Calculated properties

GaNiF6 [P-1] / r²SCAN+U (remark: the magnetic order is undecided) / magnetic moment: 0.00 μB per atom
Ag2RbF6 [Aea2] / r2SCAN meta-GGA / magnetic moment: 0.00 μB per atom
TiMn2 [P63/mmc] / r2SCAN meta-GGA / magnetic moment: 0.00 μB per atom
CoBiCsO4 [P6_3] / r²SCAN+U / magnetic moment: 0.00 μB per atom
MoTaMn2O6 [R3] / r²SCAN+U / magnetic moment: 0.70 μB per atom
GeAsH [P2_13] / r²SCAN+rVV10 / magnetic moment: 0.00 μB per atom
CuKSe [P-6m2] / r2SCAN meta-GGA / magnetic moment: 0.00 μB per atom
SnMn2Li3As [P4mm] / r2SCAN meta-GGA / magnetic moment: 0.00 μB per atom
SnAgTe2 [I4_1/amd] / DFT (PBE) / magnetic moment: 0.00 μB per atom
C3PN3 [R3c] / r²SCAN+D4 / magnetic moment: 0.00 μB per atom
AuAgS [Cmcm] / HSE06+D3 / magnetic moment: 0.00 μB per atom
calcium titanate [R3c] / r2SCAN meta-GGA / magnetic moment: 0.00 μB per atom
SrTeI [P4/nmm] / r2SCAN meta-GGA / magnetic moment: 0.00 μB per atom
tetragonal ZnNi / r2SCAN meta-GGA / magnetic moment: 0.00 μB per atom
Ir3TmB [Pm-3m] / DFT (PBE) (remark: 4f moments left out) / magnetic moment: 0.00 μB per atom
CdBaLi3 [Fmm2] / r2SCAN meta-GGA / magnetic moment: 0.04 μB per atom
TmSmO2Cl2 [Pmma] / DFT (PBE) (remark: 4f moments left out) / magnetic moment: 0.00 μB per atom
HgLi2O2 [I4/mmm] / r2SCAN meta-GGA / magnetic moment: 0.00 μB per atom
ordered Mg0.5Cd0.5S [P2_1/c] / r²SCAN+rVV10 / magnetic moment: 0.00 μB per atom
Ti2LiCl6 [P-31m] / rev-vdW-DF2 (remark: the magnetic order is undecided) / magnetic moment: 0.33 μB per atom
Al3ScC3 [P6_3/mmc] / DFT (PBE) / magnetic moment: 0.00 μB per atom
PdZn2O4 [Imma] / r2SCAN meta-GGA / magnetic moment: 0.00 μB per atom
LaYCrN4 [P21] / r²SCAN+rVV10 / magnetic moment: 0.00 μB per atom
BeB2O4 [I-4] / r2SCAN meta-GGA / magnetic moment: 0.00 μB per atom
Ti3Al3Na4O12Cl [P6_3] / r2SCAN meta-GGA / magnetic moment: 0.00 μB per atom
Mg3O8 [R-3m] / r²SCAN+rVV10 / magnetic moment: 0.00 μB per atom
YFe2O4 [R-3m] / r²SCAN+rVV10 / magnetic moment: 0.00 μB per atom
MnLaSiSb [I4/mmm] / r2SCAN meta-GGA / magnetic moment: 0.00 μB per atom
cesium sodium iron chloride double perovskite [Fm-3m] / DFT (PBE) / magnetic moment: 0.00 μB per atom
lithium indium chloride [Fmmm] / r2SCAN meta-GGA / magnetic moment: 0.00 μB per atom
CuPt-ordered GaAs0.5P0.5 / HSEsol / magnetic moment: 0.00 μB per atom
TaLi2KO4 [Ama2] / r2SCAN meta-GGA / magnetic moment: 0.00 μB per atom